GeSe, sheet, -1.6% uniaxial strain in its plane, at right angles to a shortest lattice vector by PBE (remark: doubtful) -> ionisation energy 6.01 eV
ordered Sn0.5Si0.5SSe, 2D form, in-plane ε_xx = ε_yy = +1.5% by r2SCAN+D3(BJ) (remark: doubtful) -> ionisation energy 6.47 eV
MoSe2 (molybdenum(IV) selenide), 2D form, in-plane ε_xx = ε_yy = +1% by revPBE -> ionisation energy 5.40 eV
GaSe (gallium monoselenide), 2D form by PBEsol -> ionisation energy 5.88 eV
InCr3O4Cl4, 2D form, in-plane ε_xx = ε_yy = +0.75% by PBE (remark: doubtful) -> ionisation energy 5.83 eV
MoSeTe, 2D form, in-plane ε_xx = ε_yy = -2.4% by PBEsol (remark: doubtful) -> ionisation energy 5.47 eV
ZrO2 (zirconium(IV) oxide), 2D form by LDA -> ionisation energy 8.17 eV
MoSSe, 2D form by SCAN (remark: doubtful) -> ionisation energy 5.66 eV
HfSTe, 2D form by revPBE -> ionisation energy 5.23 eV
HfW2S3Se3, 2D form, in-plane ε_xx = ε_yy = +1% by PBEsol (remark: doubtful) -> ionisation energy 5.69 eV
WMoS2Se2, sheet, +3.2% biaxial strain in its plane by PBEsol (remark: doubtful) -> ionisation energy 5.21 eV
GeBiSbSe4, 2D form by HSE06@PBE (remark: doubtful) -> ionisation energy 5.86 eV
HfZrS2Se2, sheet, +2% biaxial strain in its plane by WC -> ionisation energy 6.15 eV
ordered W0.25Mo0.75O3, 2D form, in-plane ε_xx = ε_yy = +1% by r2SCAN (remark: doubtful) -> ionisation energy 9.04 eV
YTeI, 2D form, lattice parameters set to BiTeI values by PW91 (remark: doubtful) -> ionisation energy 6.39 eV
SnS2, sheet, +0.8% uniaxial strain along a shortest lattice vector by HSE06@PBE -> ionisation energy 7.39 eV
NbSeSCl2, 2D form, lattice parameters set to NbSeSBr2 values by PBE -> ionisation energy 5.22 eV
ZrAsBr, sheet, +4% biaxial strain in its plane by PBE (remark: doubtful) -> ionisation energy 6.39 eV
Cu2SO4 (dicopper sulfate), 2D form by HSE03 -> ionisation energy 6.23 eV
InTe (indium(II) telluride), 2D form, lattice parameters set to InSe values by HSE06@PBE -> ionisation energy 5.12 eV
HfSnS2Se2, 2D form by r2SCAN -> ionisation energy 6.26 eV
ScGeBiS4, 2D form by r2SCAN (remark: doubtful) -> ionisation energy 6.85 eV
ordered In0.75Ga0.25Se0.75S0.25, 2D form, in-plane ε_xx = ε_yy = -2.4% by PBE (remark: doubtful) -> ionisation energy 5.73 eV
BiSbI6, 2D form by r2SCAN -> ionisation energy 6.56 eV
MoTe2 (molybdenum(IV) telluride), 2D form by HSE03 -> ionisation energy 5.13 eV
BiSbSe3, 2D form, +1% uniaxial strain along the shortest lattice vector by PBE -> ionisation energy 5.70 eV
MoSTe, sheet by PBE (remark: doubtful) -> ionisation energy 4.39 eV
VOCl (vanadium oxymonochloride), 2D form, in-plane ε_xx = ε_yy = +2% by r2SCAN -> ionisation energy 5.89 eV
HfSeTe, sheet, +2.4% biaxial strain in its plane by r2SCAN (remark: doubtful) -> ionisation energy 5.26 eV
AgInI2, sheet, +1.6% uniaxial strain along a shortest lattice vector by LAK -> ionisation energy 5.73 eV
Bi2InSbTe6, 2D form by MS2 (remark: doubtful) -> ionisation energy 5.38 eV
AlI3 (aluminium triiodide), 2D form, in-plane ε_xx = ε_yy = +3% by HSE06 -> ionisation energy 7.07 eV